InGaZnO<sub>4</sub> (amorphous, low density, 5.53 g/cm³), O atom (neighbours In at 2.08 Å (which has 5 O), In at 2.12 Å (5 O), In at 2.33 Å (6 O), In at 2.34 Å (6 O)), melt-quench model no. 1, without defects by r2SCAN (remark: not checked against measurements; a learned potential made the glass) -> O 1s XPS binding energy shift (initial-state approximation) referenced to the mean of all O sites in the defect-free film 0.16 eV